crystal, symmetry, system, method, WF [eV]
IrGe₄, P3₁21, "(0001) surface, 2 Ge termination above Ge", DFT-r2SCAN, 4.83